First-principles data

| Compound | Symmetry | Case | measured | Theory | Remark | Result |
|---|---|---|---|---|---|---|
| yttrium niobium oxide YNbO₃ | Pca2₁, #29 | - | - | DFT (r2SCAN) | - | total magnetic moment per atom 0.00 μ_B/atom |
| Li3MnSiO4(O2) | P21/m | - | - | hybrid DFT (HSE06) | - | calculated min. direct gap 2.51 eV; mass density 3.16 g/cm^3; formation energy ΔE_cp relative to the most competing phases 207 meV/atom |
| intermetallic Ca₃Sc | P312, #149 | spin-restricted | - | DFT (r2SCAN) | - | atomic volume 38.2 Å³/atom |
| InSiS | P2/m | - | - | r2SCAN+rVV10 | - | mass density 4.50 g/cm^3; formation energy ΔE_cp relative to the most competing phases 37 meV/atom; cohesive energy of the solid 3.95 eV atom⁻¹ |
| LiSiBO4 | Pc | - | - | evGW0 | - | calculated band gap 10.41 eV |
| copper monoselenide | P2₁/c, #14 | - | CuSe (P63/mmc): cohesive energy 603 kJ/mol, or 3.12 eV per atom (heats of formation); CuSe (klockmannite, P63/mmc): density 6.12 g/cm³ (calculated from X-ray cell) | r2SCAN+rVV10 | - | mass density 6.35 g/cm^3; formation energy ΔE_cp relative to the most competing phases 104 meV/atom; cohesive energy of the solid 3.50 eV atom⁻¹ |
| W₂O₅Br₂ | C2/m, #12 | - | - | r2SCANh | - | E_f -1.86 eV atom⁻¹ |
| GaSiO2 | P21/c | - | - | DFT (r2SCAN) | - | total magnetic moment per atom 0.00 μ_B/atom |
| lithium manganese vanadium telluride LiMn₃V₂Te₆ | P-31m, #162 | - | - | r2SCAN+rVV10 | the magnetic order is undecided | site magnetic moment (max.) 4.39 Bohr magnetons; magnetization 0.00 T; Fermi-level spin polarization magnitude 0.00 %; energy of the lowest non-ferromagnetic order relative to the ferromagnetic state -45 meV per magnetic atom |
| NaBaTaReO₆ | F-43m, #216 | - | - | hybrid DFT (HSE06) | - | site magnetic moment (max.) 1.37 Bohr magnetons; magnetization 0.00 T; energy of the lowest non-ferromagnetic order relative to the ferromagnetic state -138 meV per magnetic atom |
| scandium niobium carbide ScNb₃C₃ | P1, #1 | - | - | DFT (r2SCAN) | - | E_f -0.73 eV atom⁻¹ |
| calcium difluoride | Fddd, #70 | - | - | DFT (r2SCAN) | - | total magnetic moment per atom 0.00 μ_B/atom |
| NbTeF2 | P21/m | - | - | r2SCAN+rVV10 | - | site magnetic moment (max.) 0.52 Bohr magnetons; magnetization 0.00 T; Fermi-level spin polarization magnitude 0.00 %; energy of the lowest non-ferromagnetic order relative to the ferromagnetic state -5 meV per magnetic atom |
| copper zinc oxide Cu₂ZnO₄ | Fd-3m, #227 | - | - | DFT (r2SCAN) | - | total magnetic moment per atom 0.57 μ_B/atom |
| intermetallic CoPdGa | Pnma, #62 | double counting: fixed, bands: pbesol, kelvin: 600 | - | PBEsol+DMFT at 600 K with a fixed double counting, paramagnetic | - | DMFT spectral gap in the paramagnetic state 0.0 eV; DMFT mass enhancement 1/Z 2.30; DMFT Sommerfeld coefficient per mole of formula units 18.1 mJ/(mol K²); DMFT long-time local moment along one axis in the paramagnetic state, maximum over sites 0.77 Bohr magnetons; largest equal-time local moment ⟨m_z²⟩^(1/2) from dynamical mean-field theory (DMFT) 1.57 Bohr magnetons |
| TiGeSb₂S₆ (10-12) | P6₃22, #182 | - | - | r2SCAN+rVV10 | perhaps lowered by a distortion | surface energy per unit area 0.24 J/m2 |
| bismuth tin chloride BiSnCl₅ | P-1, #2 | - | - | r2SCAN+rVV10 | - | mass density 4.59 g/cm^3; formation energy ΔE_cp relative to the most competing phases 0 meV/atom; cohesive energy of the solid 3.02 eV atom⁻¹ |
| lanthanum rhenium oxide La₂Re₃O₉ | P-3c1, #165 | - | - | hybrid DFT (HSE06) | - | calculated min. direct gap 2.51 eV; mass density 8.98 g/cm^3; formation energy ΔE_cp relative to the most competing phases 92 meV/atom |
| calcium tin oxide Ca₃SnO₄ | P2₁/m, #11 | - | - | DFT (r2SCAN) | - | calculated band gap 0.30 eV |
| copper iron scandium oxide CuFeSc₂O₅ | P-6m2, #187 | - | - | r2SCAN+U+rVV10 | - | μ₀M (noncollinearity allowed) 0.00 T; resultant moment per magnetic site with spin orientations relaxed 0.00 Bohr magnetons |
| KBa₄B₃N₆ | Im-3m, #229 | - | - | AFQMC on the volume (with the RPA's size correction) | - | V_AFQMC 18.46 Å³/atom; auxiliary-field quantum Monte Carlo correction to the volume -0.9 %; B_AFQMC 67 GPa |
| SrCuS₂O₆ | P-1, #2 | - | - | DFT (r2SCAN) | - | atomic volume 13.9 Å³/atom |
| K₃Ba₃Fe₈Co₄As₁₂ (001) | Cmmm, #65 | - | - | DFT (r2SCAN) | - | surface energy per unit area 0.35 J/m2 |
| TiRuTeO₇ | P2₁2₁2, #18 | - | - | r2SCAN+rVV10 | - | total magnetic moment per atom 0.00 μ_B/atom |
| thallium indium selenide Tl₂In₂Se₃ | P-62m, #189 | - | - | HSE06+D3 | - | total magnetic moment per atom 0.00 μ_B/atom |
| barium tin molybdenum nitride Ba₂SnMo₂N₄ | P-1, #2 | - | - | DFT (r2SCAN) | - | E_f -0.66 eV atom⁻¹ |
| Mn₂VSbTe₂ | Cmcm, #63 | - | - | r2SCAN+rVV10 | - | E_f -0.41 eV atom⁻¹ |
| TiGeMoS4 | P1 | - | - | r2SCAN+rVV10 | - | atomic volume 19.1 Å³/atom |
| calcium iridium oxide CaIr₂O₅ | P2/m, #10 | - | - | DFT (r2SCAN) | - | atomic volume 11.4 Å³/atom |
| copper gallium antimonide Cu₃Ga₂Sb₃ | P2₁/c, #14 | - | - | r2SCAN+rVV10 | - | mass density 6.81 g/cm^3; formation energy ΔE_cp relative to the most competing phases 59 meV/atom; cohesive energy of the solid 3.41 eV atom⁻¹; total density of states (TDOS) at E_F 0.25 per eV per atom |
| K₃OsNb₂O₆(BO₃)₂ | Ima2, #46 | - | - | DFT (r2SCAN) | - | site magnetic moment (max.) 1.18 Bohr magnetons; magnetization 0.00 T; energy of the lowest non-ferromagnetic order relative to the ferromagnetic state -102 meV per magnetic atom |
| intermetallic Mn₂Co₄Ga | R-3m, #166 | - | - | DFT (r2SCAN) | - | mass density 8.38 g/cm^3; formation energy ΔE_cp relative to the most competing phases 24 meV/atom; cohesive energy of the solid 4.20 eV atom⁻¹; total density of states (TDOS) at E_F 0.38 per eV per atom |